DFT results

- tennantite (Cu12As4S13): DFT (r2SCAN) density ρ 4.70 g/cm3; vs observed: density = 4.642 g/cm³ (tetrahedrite, 298 K, X-ray diffraction)
- tetragonal CuScP2 [P4/nmm]: DFT (r2SCAN) density ρ 4.72 g/cm3
- orthorhombic AgCa2Ba [Cmcm]: DFT (r2SCAN) density ρ 3.46 g/cm3
- monoclinic Ti3Fe3Bi7O21 [Cm]: r²SCAN+U density ρ 7.84 g/cm3
- monoclinic C3H4BrCdN3S [P2_1/c]: r²SCAN+rVV10 density ρ 2.89 g/cm3
- orthorhombic ordered Sr0.625Ca0.375 [Cmmm]: DFT (r2SCAN) density ρ 2.26 g/cm3
- LaNi2Ga2 [I4/mmm]: DFT (r2SCAN) (remark: elastically unstable) density ρ 7.58 g/cm3
- monoclinic C14H10Cu2N6O [Pc]: r²SCAN+rVV10 density ρ 1.77 g/cm3
- NiRhPdAl [F-43m]: DFT (r2SCAN) density ρ 9.34 g/cm3
- tetragonal Sn3CuNi4La2 [P-4m2]: DFT (r2SCAN) density ρ 7.97 g/cm3
- CoPd4 [I4/mmm]: DFT (r2SCAN) density ρ 11.3 g/cm3
- tetragonal Al3PtFe2 [P4/mmm]: DFT (r2SCAN) density ρ 8.31 g/cm3
- RhPtIn2 [P4/mmm]: DFT (r2SCAN) (remark: elastically unstable) density ρ 12.8 g/cm3
- trigonal SnGaInF6 [P3m1]: r²SCAN+rVV10 density ρ 4.95 g/cm3
- monoclinic Fe4YBaO7 [C2]: r²SCAN+U density ρ 5.21 g/cm3
- tetragonal Ga10Ru3Yb2 [P4/mbm]: DFT (r2SCAN) density ρ 9.05 g/cm3